1. monoclinic HfO2 in P21/c, P on O's site, threefold O site, charge +1, P relaxed off the site, like an interstitial beside a vacancy: DFT-HSE06 distance from P to O (the nearest O among the neighbors of P and of its starting site) 1.76 Å, stretching force constant between P and O (the nearest O among the neighbors of P and of its starting site) 12.3 eV/Å², distance from P to Hf (the nearest Hf among the neighbors of P and of its starting site) 2.46 Å, stretching force constant between P and Hf (the nearest Hf among the neighbors of P and of its starting site) 10.3 eV/Å², distance from P to Hf (the 2nd nearest Hf among the neighbors of P and of its starting site) 2.48 Å, stretching force constant between P and Hf (the 2nd nearest Hf among the neighbors of P and of its starting site) 10.1 eV/Å²